DFT results

r²SCAN run on CsK3Mn2F12 in P-4m2 finished: maximum local spin moment = 2.820 μ_B
r²SCAN run on BeTeO4 in I-4 (remark: without LO-TO splitting) finished: maximum zone-center phonon frequency (no LO-TO splitting) = 845 cm^-1
PET-OMat-S (machine-learned potential) run on CoCu2Al2 in R3m finished: frequency of the lowest Γ-point optical mode (negative values denote imaginary frequencies) = 83.61 cm^-1
rev-vdW-DF2 run on GaBN2 in P-62m, 2 GPa finished: average electron effective mass = 0.35 mₑ